Formula & Space group & Method & Result \\
\hline
La6PSe3S2 & C2/m & r2SCAN+rVV10 & plasma frequency 3.68 eV; rms Fermi velocity 5.51 ×10⁵ m/s; resistivity times mean free path 21.2 ×10⁻¹⁶ Ω m²; lowest plasma frequency 2.99 eV; highest plasma frequency 4.03 eV; resistivity times mean free path along best axis 18.6 ×10⁻¹⁶ Ω m² \\
V6SiSb & Pm-3 & DFT-r2SCAN & plasma frequency 2.92 eV; rms Fermi velocity 1.96 ×10⁵ m/s; resistivity times mean free path 13.9 ×10⁻¹⁶ Ω m² \\
LaIn3 & P6_3/mmc & DFT-r2SCAN & plasma frequency 3.96 eV; rms Fermi velocity 6.90 ×10⁵ m/s; resistivity times mean free path 23.0 ×10⁻¹⁶ Ω m²; lowest plasma frequency 3.71 eV; highest plasma frequency 4.42 eV; resistivity times mean free path along best axis 18.7 ×10⁻¹⁶ Ω m² \\
K2Cu2CrTe4 & C2/m & r2SCAN+rVV10 & plasma frequency 2.22 eV; rms Fermi velocity 4.36 ×10⁵ m/s; resistivity times mean free path 44.6 ×10⁻¹⁶ Ω m²; lowest plasma frequency 0.21 eV; highest plasma frequency 2.99 eV; resistivity times mean free path along best axis 26.5 ×10⁻¹⁶ Ω m² \\